Computed values

r²SCAN+U run on LiMg5Ni2O8 in Immm finished: density = 4.28 g/cm^3, ΔE vs. competing phases = 10 meV per atom
DFT-r2SCAN run on BaLa3O3 in Pm finished: density = 5.49 g/cm^3, ΔE vs. competing phases = 37 meV per atom, atomisation energy per atom = 5.79 eV/atom, Fermi-level density of states = 0.22 per eV per atom
r²SCAN+rVV10 run on AuInMoS4 in P2_1 finished: density = 5.64 g/cm^3, ΔE vs. competing phases = 89 meV per atom, atomisation energy per atom = 4.16 eV/atom
DFT-r2SCAN run on digallium tritelluride (Ga2Te3) in Imm2 finished: density = 5.37 g/cm^3, ΔE vs. competing phases = 10 meV per atom, atomisation energy per atom = 2.89 eV/atom; vs experiment: Ga2Te3 (F-43m): cohesive energy 3.04 eV per atom (heats of formation); Ga2Te3 (α, F-43m): density 5.57 g/cm³ (300 K)
DFT-r2SCAN run on ScTa6Ge in Pmmm finished: density = 13.86 g/cm^3, ΔE vs. competing phases = 164 meV per atom, atomisation energy per atom = 7.05 eV/atom, Fermi-level density of states = 0.81 per eV per atom
r²SCAN+rVV10 run on YRhSe3 in C2/m, no spin finished: density = 6.18 g/cm^3, atomisation energy per atom = 4.85 eV/atom
DFT-r2SCAN run on CaNiAu5As3 in Cmc2_1 finished: density = 11.45 g/cm^3, ΔE vs. competing phases = 165 meV per atom, atomisation energy per atom = 3.46 eV/atom, Fermi-level density of states = 0.33 per eV per atom
DFT-r2SCAN run on Au2HfO5 in P2_1/c finished: density = 10.61 g/cm^3, ΔE vs. competing phases = 35 meV per atom, atomisation energy per atom = 4.91 eV/atom
DFT-r2SCAN run on Ti3SiC in Cmcm finished: density = 4.51 g/cm^3, ΔE vs. competing phases = 8 meV per atom, atomisation energy per atom = 6.13 eV/atom, Fermi-level density of states = 0.61 per eV per atom
DFT-r2SCAN run on half-Heusler MnPtSn finished: density = 10.25 g/cm^3, atomisation energy per atom = 4.61 eV/atom, Fermi-level density of states = 0.56 per eV per atom
DFT-r2SCAN run on Lu6CdSnO12 in R3 finished: density = 9.15 g/cm^3, ΔE vs. competing phases = 45 meV per atom, atomisation energy per atom = 6.48 eV/atom
DFT-r2SCAN run on Fe3Rh4 in R-3 finished: density = 10.13 g/cm^3, ΔE vs. competing phases = 35 meV per atom, atomisation energy per atom = 5.28 eV/atom, Fermi-level density of states = 0.51 per eV per atom
DFT-r2SCAN run on zinc tin nitride (ZnSnN2) in Pmc2_1 finished: density = 6.55 g/cm^3, ΔE vs. competing phases = -70 meV per atom, atomisation energy per atom = 3.67 eV/atom
DFT-r2SCAN run on FeCoAu2 in I4/mmm finished: density = 14.26 g/cm^3, ΔE vs. competing phases = 261 meV per atom, atomisation energy per atom = 3.91 eV/atom, Fermi-level density of states = 0.42 per eV per atom
r²SCAN+rVV10 run on TaBF8 in P-1 finished: density = 4.48 g/cm^3, ΔE vs. competing phases = 4 meV per atom, atomisation energy per atom = 5.47 eV/atom
r²SCAN+rVV10 run on Al2TiTe5 in C2/m finished: density = 5.05 g/cm^3, ΔE vs. competing phases = 28 meV per atom, atomisation energy per atom = 3.73 eV/atom, Fermi-level density of states = 0.21 per eV per atom
r²SCAN+rVV10 run on Bi3NbO5 in P-1 finished: density = 8.42 g/cm^3, ΔE vs. competing phases = 45 meV per atom, atomisation energy per atom = 4.96 eV/atom, Fermi-level density of states = 0.08 per eV per atom
DFT-r2SCAN run on TaMn4Al4Si6 in I4/mmm finished: density = 6.01 g/cm^3, ΔE vs. competing phases = 65 meV per atom, atomisation energy per atom = 4.50 eV/atom, Fermi-level density of states = 0.08 per eV per atom
DFT-r2SCAN run on InHf2TaO8 in I-42m finished: density = 9.57 g/cm^3, ΔE vs. competing phases = 85 meV per atom, atomisation energy per atom = 6.95 eV/atom
r²SCAN+rVV10 run on GaSnTaO6 in P-1 finished: density = 7.80 g/cm^3, ΔE vs. competing phases = 9 meV per atom, atomisation energy per atom = 6.02 eV/atom
DFT-r2SCAN run on CuMgO2 in C2 finished: density = 5.19 g/cm^3, atomisation energy per atom = 4.64 eV/atom
r²SCAN+U+rVV10 run on Nb2VO7 in P1 finished: density = 4.40 g/cm^3, ΔE vs. competing phases = 27 meV per atom
DFT-r2SCAN run on SrCu2O2 in I4_1/amd, no spin finished: density = 5.62 g/cm^3, atomisation energy per atom = 4.58 eV/atom; vs experiment: SrCu2O2 (I41/amd): density 5.51 g/cm³ (single crystal, direct density measurement)
DFT-r2SCAN run on Mg3Co3In4 in Im-3m finished: density = 6.09 g/cm^3, ΔE vs. competing phases = 197 meV per atom, atomisation energy per atom = 2.78 eV/atom, Fermi-level density of states = 0.54 per eV per atom
r²SCAN+rVV10 run on HgReCl6 in P3_112 finished: density = 4.77 g/cm^3, ΔE vs. competing phases = -15 meV per atom, atomisation energy per atom = 2.97 eV/atom
r²SCAN+rVV10 run on CaBi2SiO6 in Cmc21 finished: density = 6.81 g/cm^3, ΔE vs. competing phases = 12 meV per atom, atomisation energy per atom = 5.25 eV/atom
r²SCAN+rVV10 run on YAu3S3 in Pccm finished: density = 7.01 g/cm^3, ΔE vs. competing phases = 109 meV per atom, atomisation energy per atom = 4.37 eV/atom
r²SCAN+rVV10 run on NiCO3·5H2O in P-1 finished: density = 2.37 g/cm^3, ΔE vs. competing phases = 24 meV per atom, atomisation energy per atom = 4.08 eV/atom
r²SCAN+rVV10 run on BiB2Se6 in P-1 finished: density = 4.68 g/cm^3, ΔE vs. competing phases = 38 meV per atom, atomisation energy per atom = 3.68 eV/atom
r²SCAN+rVV10 run on Ti2RuO7 in Cm finished: density = 4.67 g/cm^3, ΔE vs. competing phases = 35 meV per atom, atomisation energy per atom = 6.02 eV/atom, Fermi-level density of states = 0.13 per eV per atom
DFT-r2SCAN run on Y2Mn2O7 in Fd-3m finished: density = 5.47 g/cm^3, ΔE vs. competing phases = -76 meV per atom, atomisation energy per atom = 6.09 eV/atom
DFT-r2SCAN run on RbNbO3 in Fd-3m finished: density = 4.90 g/cm^3, ΔE vs. competing phases = 41 meV per atom, atomisation energy per atom = 5.83 eV/atom